Simulation summary

With a mean-field microkinetic model on r²SCAN+rVV10//rev-vdW-DF2 (worse than guessing on published processes), we obtain for the thermal ALD cycle MoCl4 / purge / CH3OH / purge for Mo on Mo(321) (doses: 10 Pa for 2 s then 100 Pa for 10 s, with 5 s purges) (remark: this model missed its lab check; every site acts as a step edge in the model; saturation is unsure, as dense layers rebuild the surface; no growth of Mo, with solid MoCl2 favoured; that may be false, as this functional puts deposition too far uphill) a net Mo growth per cycle at 300 °C of 0.00 atoms/nm².